Computed values

Ru at the Σ3 (111)[1-10] symmetric tilt grain boundary in bcc W, dopant on W site, 5.75 dopant atoms/nm² by LAK + Landauer transport (remark: the same calculation in r2SCAN missed its lab check on pure metals' clean boundaries; may not be converged) -> solute contribution to the specific grain boundary resistance 1.33 fΩ m², Sharvin-corrected specific resistance 3.01 fΩ m², mean electron reflection probability 68.9 %, G/A (Landauer) 0.2291 ×10¹⁵ S/m²
Co impurity in the coherent twin boundary (Σ3 [1-10](111) symmetric tilt) of FCC Rh, dopant on Rh site, 5.33 dopant atoms/nm² by LDA + Landauer transport (remark: the same calculation in r2SCAN missed its lab check on pure metals' clean boundaries; what a magnetic solute adds depends strongly on the functional; may not be converged) -> solute contribution to the specific grain boundary resistance 0.131 fΩ m², Sharvin-corrected specific resistance 0.209 fΩ m², mean electron reflection probability 31.5 %, G/A (Landauer) 1.511 ×10¹⁵ S/m²
grain-boundary Mg in fcc Cu (Σ13 symmetric tilt, plane (510), axis [001]), dopant on Cu site, 1.02 dopant atoms/nm² by r2SCAN + Landauer transport (remark: this method missed its lab check on pure metals' clean boundaries; may not be converged) -> solute contribution to the specific grain boundary resistance 0.005 fΩ m², Sharvin-corrected specific resistance 0.117 fΩ m², mean electron reflection probability 11.7 %, G/A (Landauer) 0.9971 ×10¹⁵ S/m²